First-principles data

Calculations on a Lu atom occupying a Sn lattice site (LuSn) in S2Sn in Fd-3m, cubic with r2SCAN, against HSE06's band edges yield a defect's donor level, below the conduction-band bottom of 1.32 eV, a defect's acceptor level, above the valence-band top of 0.75 eV and a defect's deepest level, from the nearer band edge of 0.75 eV.
With r2SCAN meta-GGA, we obtain for Ni5Si in Cmmm, orthorhombic a density of 8.51 g/cm³, an energy above competing phases of 28 meV/atom, a cohesive energy of 4.92 eV/atom and a states at Fermi level of 0.82 per eV per atom.
Calculations on GeNi9Sr2 in Cmmm, orthorhombic with r2SCAN meta-GGA yield a bulk modulus of 126 GPa.
Calculations on BGaTa2 in P63/mmc, hexagonal with r2SCAN meta-GGA yield a magnetic moment of 0.00 μB per atom.
With r2SCAN meta-GGA, we obtain for Sc6S5 in C2/m a shear modulus of 52 GPa and a Young's modulus of 133 GPa.
Calculations on the (100) surface of Ti3TlN in Pm-3m with PET-MAD, on structures that it relaxed and DFT didn't (remark: on the Ti2N side of (100), O next to Ti, H to N and Ti) yield a barrier to splitting adsorbed H2O by a learned potential, which relaxed the structures of 0.34 eV and a transition-state energy for splitting H2O by a learned potential, which relaxed the structures of -0.413 eV.
Calculations on GeNa2O6Te in R3, rhombohedral with HSE06 hybrid DFT yield a formation energy of -1.55 eV per atom.
With r2SCAN meta-GGA, we obtain for Cu3Pt2Tb(11-21) in P6/mmm, hexagonal a surface energy of 1.61 J/m².
Experiment gives LiGaO2 (orthorhombic, Pna21) a band gap of 5.6 eV. With HSE06 hybrid DFT, we obtain for α-LiGaO2 in R-3m a calculated least direct gap of 6.12 eV.
With the study of adsorption in BEEF-vdW (on RPBE's structures), we obtain for BBeTa(10-11) in P-6m2, hexagonal a spread of the adsorption energy of O over BEEF-vdW's ensemble of 0.31 eV.
With r2SCAN+U, we obtain for a neutral vanadium vacancy (Vac_V) in O6SrV2 in Pnma, orthorhombic (V-rich conditions) a formation energy of 10.01 eV.
Calculations on NiAsO3 in P1 with HSE06 hybrid DFT yield a volume of 12.1 Å³ per atom.
Calculations on Fe31Ge in Fm-3m with r2SCAN meta-GGA yield a shear modulus of 63 GPa and a Young's modulus of 170 GPa.
Calculations on RhZr32Te31 in Cm (no spin) with r2SCAN meta-GGA yield a formation energy of -0.98 eV per atom.
Calculations on TaMo8 in I4/mmm with r2SCAN meta-GGA yield a volume of 15.9 Å³ per atom.
With HSE06, as a correction to r2SCAN+rVV10, we obtain for BiFO6Ta2(110) in Imma, orthorhombic (remark: the crystal distorts in a learned potential) an ionisation energy by HSE06 of 8.09 eV and an electron affinity by HSE06 of 4.29 eV.